{"compound": "orthorhombic tungsten hemicarbide", "system": "-0.8% biaxial strain in the (001) plane", "method": "GGA-PBE", "maximum first-shell bond length around carbon [Å]": 2.123, "strain perpendicular to the (001) plane [%]": 0.677}
{"compound": "cubic trilithium bismuthide", "space_group": "Fm-3m", "method": "GW (G0W0 from LDA)", "calculated Eg^dir [eV]": 1.666}
{"compound": "TaNbN2", "space_group": "P3m1", "system": "at 20 GPa", "method": "LDA", "near-Fermi-level density of states (DOS, window half-width ≈ 0.4 eV) [states/eV per atom]": 0.298}
{"compound": "cubic SbRb3", "method": "GW (G0W0 from PBE)", "calculated band gap Eg [eV]": 1.11, "measured": "band gap 1.0 eV (cubic, Li3Bi type, p-type)"}